Calculated properties

monoclinic TlAlI4 (space group #14); r²SCAN + SOC; r2SCAN gap with the coupling: 3.18 eV
CaIrZnAl (space group Cmc21); r2SCAN meta-GGA; plasma frequency: 4.26 eV; rms Fermi velocity: 5.21 ×10⁵ m/s; resistivity times mean free path: 16.4 ×10⁻¹⁶ Ω m²; lowest plasma frequency: 1.93 eV; highest plasma frequency: 5.20 eV; resistivity times mean free path along best axis: 11.0 ×10⁻¹⁶ Ω m²
Rb3TlAs2 (space group Ibam); r²SCAN+rVV10; nearest neighbours (Tl–As): 2.81 Å; nearest neighbours (Rb–As): 3.43 Å
trigonal Na3Bi (space group #165); r²SCAN+rVV10; electron density of states mass: 0.047 m_e; effective density of conduction states at 300 K: 2.5e+17 per cm³; distance to the next conduction band: 1.20 eV; hole mass: 1.2 m_e; hole density of states mass: 2.6 m_e; effective density of valence states at 300 K: 1e+20 per cm³
monoclinic SbP (space group #5); r²SCAN+rVV10; formation energy: 0.1 eV per atom
monoclinic MnPdRh2S8 (space group #10); r2SCAN meta-GGA; theoretical band gap: 0.0 eV
lawsonite (CaAl2Si2O7(OH)2·H2O) (space group #62); r2SCAN meta-GGA; formation energy: -2.6 eV per atom; vs experiment: CaAl2Si2O7(OH)2(H2O) (lawsonite, Cmcm): formation enthalpy = -4879.1 kJ/mol (298.15 K)
tetragonal Rb2NbCl5F (space group #107); r²SCAN+rVV10; field gradient Vzz (Rb): 1.37 ×10²¹ V/m²; field gradient's asymmetry (Rb): 0.63; quadrupole coupling size (Rb): 4.42 MHz; highest NQR line (Rb): 2.35 MHz; field gradient Vzz (Nb): 3.79 ×10²¹ V/m²; field gradient's asymmetry (Nb): 0.00